Computed values

According to r2SCAN+rVV10, the dilute limit of Sb doping in alpha-SnO (remark: it replaces Sn) has a solution energy E_sol at solute saturation of 1.26 eV, a volume change ΔV of -5.3 Å³ per solute atom and a vacancy–solute binding energy at the most strongly binding neighbor site of 0.93 eV.

At the r2SCAN+rVV10 level, a (110) slab of Ag3InGa2Se6 in I-4, No. 82 (outermost layer 3 Se, subsurface Ag3In2Ga, from the bulk band edges) shows an EA of 4.97 eV.

According to HSE06, Li replacing Cd in chalcopyrite CdSiAs2 has a (0/-1) charge transition level above the VBM of 0.02 eV and a (0/-1) charge transition level below the CBM of 1.41 eV.

At the HSE06 level, a Sb vacancy defect in Al8SbAs7 in F-43m, No. 216 (remark: further charges may be stable) shows a (+3/+1) charge transition level above the VBM of 0.10 eV, a (+3/+1) charge transition level below the CBM of 1.60 eV, a (+1/-1) charge transition level above the VBM of 1.16 eV and a (+1/-1) charge transition level below the CBM of 0.53 eV.

At the r2SCAN with HSE06 band edges level, a S vacancy defect in CaZnOS in P63mc, No. 186 shows a number of unpaired electrons per defect of charge +2 of 0.00, a number of unpaired electrons per defect of charge 0 of 0.00, a number of unpaired electrons per defect of charge -1 of 1 and a number of unpaired electrons per defect of charge -2 of 0.00.

At the r2SCAN+rVV10 level, a (001) slab of laurionite-type Ba(OH)I (outermost layer I, subsurface H) shows a computed Eg(surface) of 4.07 eV.

According to r²SCAN, a (0001) slab of MoNiP8 in P-31c, No. 163 (outermost layer Ni, subsurface P) has a workfunction of 4.37 eV.

According to r2SCAN+rVV10, a (001) slab of InBi in P4/nmm, No. 129 (outermost layer Bi, subsurface 2 In) has a surface energy γ of 0.32 J m-2.